Compound; Space group; Case; Method; Remark; Result
orthorhombic PbZrO3; Amm2; -2.4% uniaxial strain parallel to [100]; r²SCAN; -; calculated min. direct gap 3.396 eV
SnSiC2; P-4m2; -; GGA-PBEsol; -; "ρ_calc 5.510 g cm⁻³; average distance from each atom to its closest neighbor 1.981 Å; a 3.303 Å; c-axis length 4.717 Å; ⟨d_NN⟩ (Sn site, 4-fold coordination) 2.144 Å"
WMoS4; P-6m2; +3% biaxial strain in the (0001) plane; GFN1-xTB (tight binding); doubtful: it relaxed to a cell whose proportions differ from the given one's by over 8%; V/N 18.2 Å³ per atom
RuCoTiSi6; Imm2; -; GGA-PBEsol; -; V/N 14.3 Å³ per atom